Q: What does DFT (r2SCAN) give for rhombohedral Li4Ni3NbO8 (R-3m, no. 166) (remark: the magnetic order is undecided)?
A: The largest atom-resolved magnetic moment is 1.39 μB, the saturation magnetisation μ_0M_s is 0.41 T, the Fermi-level spin polarization magnitude is 100 % and the min(E_non-FM) − EFM is 0.0 meV per magnetic atom.

Task: estimate the r2SCAN+U result for tetragonal Sr2FeOsO6 (P4/m, no. 83).
Answer: density 7.02 g/cm3 and formation energy ΔEcp relative to the most competing phases 28 meV/atom

Task: estimate the hybrid DFT (HSE06) result for rhombohedral K3SbSe3 (R3m, no. 160).
Answer: ΔEf -1.00 eV per atom

Task: estimate the DFT (r2SCAN) result for orthorhombic CaTi2O5 (Pmmn, no. 59).
Answer: density 3.49 g/cm3, formation energy ΔEcp relative to the most competing phases 17 meV/atom and atomisation energy per atom 6.59 eV per atom

Q: What does r2SCAN+rVV10 give for tetragonal Rb2ThBr6 (I4/m, no. 87)?
A: The volume per atom is 36.7 A^3/atom.

Task: estimate the DFT (r2SCAN) result for trigonal Co2BeSi2 (P-3m1, no. 164).
Answer: ΔEf -0.39 eV per atom

Task: estimate the DFT (r2SCAN) result for orthorhombic ScW3OsB5 (Cmcm, no. 63).
Answer: shear modulus G 177 GPa and elastic modulus 446 GPa

Task: estimate the DFT (r2SCAN) result for rhombohedral Li2NiCu3 (R-3m, no. 166).
Answer: ΔEf -0.01 eV per atom